hydroxylated (001)-oriented monoclinic HfO2 surface with 7.6 × 10¹⁴ bridging OH/cm², band of the antisymmetric Hf-O stretch of OH bonded to two Hf (mixed with the symmetric Hf-O stretch of OH bonded to two Hf; bend of OH bonded to two Hf; 4 modes per cell), simulation cell of 1.1 nm² / r2SCAN+rVV10 (remark: less sure, as it couples to atoms that were held) / share of the assigned vibration in the band 53 %